With DFT (r2SCAN), we obtain for a Nb-on-Al substitution in Y3Al5O12 garnet (Wyckoff 16a site, 6-fold coordinated by O, mean neighbour distance 1.92 Å) a Bader charge of the Nb atom in charge state +2 of 2.94 e, a Bader charge of the Nb atom in charge state +1 of 2.52 e, a Bader charge of the Nb atom in charge state 0 of 2.05 e, a Bader charge of the Nb atom in charge state -1 of 1.69 e and a Bader charge of the Nb atom in charge state -2 of 1.45 e.